Computed values

MnIrB4 in No. 25, (110) face, d_slab = 7.3 Å by PBE (remark: doubtful) => electron work function 5.22 eV
MoCo2B4 in No. 71, (001) face, d_slab = 18.6 Å by PBE => electron work function 5.00 eV
Sc2SeTe2 in R-3m, sheet, 2 layers by LDA => electron work function 5.30 eV
TaTe2 in P63/mmc, sheet, 2 layers by PBE => electron work function 4.97 eV
CdI2-type PtSe2, two-dimensional crystal, 4-layer by optB88-vdW (remark: doubtful) => electron work function 4.96 eV
InBi in No. 129, (100) face, d_slab = 9.9 Å by PBE => electron work function 3.95 eV
WMoSi4, (100)-oriented film, ~8 Å slab cut parallel to the {001} planes of the tetragonal parent structure by PBEsol => electron work function 4.52 eV
Hf3GeSe6S2, two-dimensional crystal by LDA => electron work function 6.23 eV
Mn2IrAu in No. 123, (110) face, d_slab = 5.9 Å by PBE (remark: not the ground state) => electron work function 4.36 eV
LaCu2In, (110)-oriented film, t ≈ 7 Å, outermost In atoms replaced with Pd by revPBE => electron work function 2.61 eV
In in P63/mmc, (0001) surface, 8.3 Å film by PBE => electron work function 3.91 eV [experiment: In (tetragonal, In type, I4/mmm): work function 4.08 eV]
NbS2 in No. 164, two-dimensional crystal, thickness 1 layer by vdW-DF => electron work function 5.41 eV
AlB2 in P6/mmm, (11-20) surface, 12.0 Å film by PBEsol => electron work function 4.77 eV
Ga3Te2Se, Sb substituting for Te (site 4 of 4) in a sheet, 25% Sb by PBE (remark: doubtful) => electron work function 4.95 eV
Hf2Zr2C3N in No. 166, (11-20) face, d_slab = 8.2 Å by LDA => electron work function 3.32 eV
LaRhGe3 in No. 107, (100) face, d_slab = 6.6 Å by PBEsol => electron work function 4.03 eV